First-principles data

reaction Ru(CH3NC(CH3)NCH2)(Me-amd)(CO)2* → Ru(Me-amd)(CO)2* + CH3NC(CH3)NCH2* on Ru(10-11), Me-amd: N,N'-dimethylacetamidinate
functional: RPBE//rev-vdW-DF2
remark: this method puts whole depositions too far uphill
reaction energy relative to isolated adsorbed species, without coadsorbate interactions: -1.57 eV

amorphous In-Ga-Zn-O (In:Ga:Zn = 2:1:1), In atom (bonded to 5 O; 2.97 Å from the defect) at an O vacancy holding two H (charge 0; as two H on metals; the missing O was bonded to 2 Ga and 1 Zn; nearest metals Ga at 1.9 Å, Zn at 1.9 Å, Ga at 2.2 Å, Ga at 2.8 Å and In at 3.6 Å)
functional: HSE06 on r2SCAN geometries
remark: such values missed their lab check, which had only other elements; a learned potential made the glass; includes a lasting rearrangement of the glass
C_Q(¹¹⁵In): 196 MHz

monolayer CuInP2S6 in the CuInP2S6-type structure, under -1% biaxial strain, relaxed from a polar initial structure, polarization up
functional: PBEsol with spin-orbit coupling
remark: not checked against measurements
absolute Γ-point VBM position (referenced to the vacuum above): -5.725 eV
vacuum-aligned CBM at the Gamma point (top-side vacuum reference): -3.968 eV

solution-phase reaction Si(OH)3(OAs(OH)2) + H3PO4 = Si(OH)3(OP(O)(OH)2) + As(OH)3 (as written, in water), undissociated solutes at 1 mol L⁻¹ in pure water, no explicit solvent molecules
functional: ωB97M-V/SMD//B3LYP-D4
remark: checked against only a few measurements
reaction free energy at 25 °C: 0.3 kJ/mol
reaction electronic energy: 6.2 kJ/mol

vitreous Hf2Si2O5N2, reaction Si-O + HF → Si-F + H-O of one molecule with one Si-O bond, a single typical 1.63 Å bond between the attacked Si (bound to 1 O, 3 N) and the leaving O (bound to 2 Si, bond angle 132°)
functional: PBE0-D3(BJ) on r2SCAN+rVV10 geometries
remark: a learned potential made the glass; the molecule splits at another bond first; the attacked bond doesn't fully break
calculated product-state energy gap of the cell at the Gamma point: 4.66 eV

bare RuAl(110) surface, Cl atom (bonded to Mo, and to Ru of the surface; one of 4 alike) of intact adsorbed MoCl5, areal coverage of 1.00 per square nanometer
functional: RPBE ΔSCF on r2SCAN+rVV10 geometries
remark: not checked against measurements; at best metastable, as a reacted form is lower
chemical shift of the chlorine 2p3/2 binding energy relative to chlorine bonded to hydrogen in HCl vapour, corrected by adding the work function of the adsorbate-free surface: -4.44 eV

amorphous In-Ga-Zn-O (In:Ga:Zn = 5:1:6), random O atom, pristine
functional: r2SCAN with half a core hole
remark: such values missed their lab check; a learned potential made the glass
centre of gravity of the oxygen K-edge absorption spectrum in the range 528–548 eV (broadened by 1 eV, calibrated to the experimental ZnO peak), mean for the 5 sites with 3 In and 1 Zn nearest neighbours: 538.42 eV
centre of gravity of the oxygen K-edge absorption spectrum in the range 528–548 eV (broadened by 1 eV, calibrated to the experimental ZnO peak), mean for the 5 sites with 1 In and 3 Zn nearest neighbours: 538.78 eV

Ar–W pair (neutral atoms, isolated), lowest-energy state found, μ > 0 for W(δ+) polarity
functional: scalar-relativistic r2SCAN
dipole moment at R = 0.7 Å: -1.31 D
dipole moment at R = 0.8 Å: 0.44 D
dipole moment at R = 0.9 Å: 1.37 D
dipole moment at R = 1 Å: -0.69 D
dipole moment at R = 1.1 Å: -0.61 D
dipole moment at R = 1.2 Å: 0.09 D